- tetragonal InSb (space group P4/nmm): DFT-LDA (remark: doubtful) density of states within about 0.2 eV of the Fermi energy 0.340 states/eV per atom, Fermi velocity averaged over the Fermi surface 6.212 10⁵ m/s
- monoclinic Ni3PtGeSi3 (space group Pm), biaxially strained by +2% in the (010) plane: DFT (PBE) density of states within about 0.2 eV of the Fermi energy 0.336 states/eV per atom, E(ε) − E(0) 6.110 meV atom⁻¹, average in-plane normal stress (+ tensile, − compressive) 3.127 GPa
- tetragonal SnIn2Ni2Sb (space group P-4m2): RPBE density of states within about 0.2 eV of the Fermi energy 0.496 states/eV per atom
- trigonal Ag2LiCl6 (space group P321): PBE+D3(BJ) density of states within about 0.2 eV of the Fermi energy 0.538 states/eV per atom
- hexagonal NbTiN2 (space group P-6m2): r2SCAN meta-GGA density of states within about 0.2 eV of the Fermi energy 0.161 states/eV per atom, Fermi velocity averaged over the Fermi surface 2.340 10⁵ m/s, degree of spin polarisation around EF -51.96 %, largest single-site spin moment (m_max) 0.528 μ_B
- rhombohedral CuSbS2 (space group R3m), 4 GPa: r2SCAN meta-GGA density of states within about 0.2 eV of the Fermi energy 0.555 states/eV per atom, Fermi velocity averaged over the Fermi surface 4.981 10⁵ m/s
- tetragonal Cu3AsSe4 (space group I-42m), biaxially strained by -0.75% in the (100) plane: PW91 density of states within about 0.2 eV of the Fermi energy 0.420 states/eV per atom
- rhombohedral Ti2CN (space group R-3m): DFT (PBEsol) density of states within about 0.2 eV of the Fermi energy 0.323 states/eV per atom, Fermi velocity averaged over the Fermi surface 6.140 10⁵ m/s
- cubic HgNdMgNa (space group F-43m): DFT (PBEsol) (remark: not the ground state) density of states within about 0.2 eV of the Fermi energy 2.365 states/eV per atom, Fermi velocity averaged over the Fermi surface 1.243 10⁵ m/s, degree of spin polarisation around EF 58.15 %, largest single-site spin moment (m_max) 3.289 μ_B
- rhombohedral SnCuNi2 (space group R3m), biaxially strained by +2% in the (0001) plane: DFT (PBEsol) density of states within about 0.2 eV of the Fermi energy 0.525 states/eV per atom, E(ε) − E(0) 9.546 meV atom⁻¹, average in-plane normal stress (+ tensile, − compressive) 5.953 GPa
- monoclinic CuNiRh2 (space group Cm): r2SCAN meta-GGA density of states within about 0.2 eV of the Fermi energy 1.344 states/eV per atom, Fermi velocity averaged over the Fermi surface 2.173 10⁵ m/s
- tetragonal PdPt (space group I41/amd): DFT (PBE) density of states within about 0.2 eV of the Fermi energy 2.005 states/eV per atom, Fermi velocity averaged over the Fermi surface 2.628 10⁵ m/s
- cubic Te (space group Pm-3m): r2SCAN meta-GGA density of states within about 0.2 eV of the Fermi energy 0.562 states/eV per atom
- rhombohedral ordered Hf0.5Zr0.5C (space group R-3m): optB88-vdW density of states within about 0.2 eV of the Fermi energy 0.146 states/eV per atom
- tetragonal InFeMo (space group I4mm), using the MoFeAl cell parameters: DFT (PBEsol) density of states within about 0.2 eV of the Fermi energy 0.968 states/eV per atom, Fermi velocity averaged over the Fermi surface 2.542 10⁵ m/s, degree of spin polarisation around EF -1.52 %, largest single-site spin moment (m_max) 0.175 μ_B
- cubic CuF (space group F-43m): DFT (PBEsol) density of states within about 0.2 eV of the Fermi energy 1.327 states/eV per atom, Fermi velocity averaged over the Fermi surface 0.929 10⁵ m/s, energy difference ΔE with respect to the I4/mmm phase 77.94 meV atom⁻¹
- SrPbZrNbO6 (space group P4mm), at 5 GPa: revTPSS density of states within about 0.2 eV of the Fermi energy 0.350 states/eV per atom
- beta-tin Si (space group I41/amd): DFT (PBE) density of states within about 0.2 eV of the Fermi energy 0.357 states/eV per atom, Fermi velocity averaged over the Fermi surface 12.47 10⁵ m/s
- bcc Rb, +3% uniaxial deformation along [001]: RPBE density of states within about 0.2 eV of the Fermi energy 0.927 states/eV per atom, Fermi velocity averaged over the Fermi surface 7.400 10⁵ m/s, E(ε) − E(0) -0.495 meV atom⁻¹, axial stress under uniaxial loading (tensile positive) -0.023 GPa
- tetragonal Ru2MoTiN2 (space group P4mm): DFT (PBEsol) density of states within about 0.2 eV of the Fermi energy 0.769 states/eV per atom
- tetragonal NbTiO4 (space group P-4m2), 7.5 GPa: DFT (PBE) density of states within about 0.2 eV of the Fermi energy 0.692 states/eV per atom, degree of spin polarisation around EF 89.41 %, largest single-site spin moment (m_max) 0.475 μ_B
- tetragonal ZrZn4P2As2 (space group P4/mmm): r2SCAN+SOC density of states within about 0.2 eV of the Fermi energy 0.130 states/eV per atom
- hexagonal PbGe (space group P63mc), biaxially strained by +0.75% in the (11-20) plane: LAK density of states within about 0.2 eV of the Fermi energy 0.128 states/eV per atom, E(ε) − E(0) 0.882 meV atom⁻¹, average in-plane normal stress (+ tensile, − compressive) 0.557 GPa
- cubic BiPbAu4 (space group F-43m), +1.6% biaxial strain parallel to (001), zero out-of-plane strain: DFT (PBEsol) density of states within about 0.2 eV of the Fermi energy 0.379 states/eV per atom